P_Cl in free-standing monolayer β-ZrNCl
functional: dielectric-dependent range-separated hybrid r2SCAN
remark: such values missed their lab check
(0/-) charge transition level above the VBM: 2.85 eV
(0/-) charge transition level below the CBM: 1.03 eV
vacuum-referenced (0/-1) charge transition level: -5.12 eV
(-/2-) charge transition level above the VBM: 3.44 eV
(-/2-) charge transition level below the CBM: 0.45 eV
vacuum-referenced (-1/-2) charge transition level: -4.53 eV

BN (space group F-43m), Be on B's site next to a vacancy of B, in the lowest form on its migration path
functional: r2SCAN meta-GGA
remark: the pair may not be bound; not checked against measurements
defect relaxation volume in charge state -4 at EF = E_VBM: 7.4 Å³
ΔV_rel (q = -4, EF = EC): 5.2 Å³

normal spinel magnesium aluminate, substitutional cadmium impurity at the aluminum site
functional: DD-RSH-CAM
remark: a lower state may be missing; this method missed its lab check on levels
luminescence band width at room temperature for capture of an electron by the defect with charge 0: 0.70 eV

tetragonal copper dialuminide (space group I4/mcm), randomly distributed substitutional Ar on Al sites, Al-site fraction 4%, overall site fraction 2.9/100
functional: DFT (PBEsol)
remark: many defects may have changed form on relaxing
typical nearest-neighbour Ar–Ar separation: 5.00 Å
typical nearest-neighbor distance from Ar to Cu: 2.87 Å
typical nearest-neighbor distance from Ar to Al: 2.85 Å
typical nearest-neighbour Cu–Cu separation: 2.44 Å
typical nearest-neighbor distance from Cu to Al: 2.50 Å
typical nearest-neighbour Al–Al separation: 2.71 Å